{"formula": "aqueous cleavage of the Si-Si bond of Si(OH)-Si at a corner of a ten-atom cage cut from silicon and capped with H, as on a (111) face (a cluster model of silicon) by F⁻", "case": "3 further explicit waters, etchant at 1 mol/L, associative path", "xc": "ωB97M-V/C-PCM//B3LYP-D4", "remark": "this method missed its lab check", "Gibbs energy of the reactant complex relative to the separated reactants (25 °C) [kJ/mol]": 18.8, "Gibbs energy of the first transition state relative to the separated reactants (Si-F forms, 25 °C) [kJ/mol]": 39.1, "Gibbs energy of the first intermediate relative to the separated reactants (adduct, 25 °C) [kJ/mol]": 26.5, "Gibbs energy of the second intermediate relative to the separated reactants (with the bond broken and a new group on the center, 25 °C) [kJ/mol]": 40.5, "Gibbs energy of the third transition state relative to the separated reactants (H transfer, 25 °C) [kJ/mol]": 57.5, "Gibbs energy of the product complex relative to the separated reactants (25 °C) [kJ/mol]": -45.8}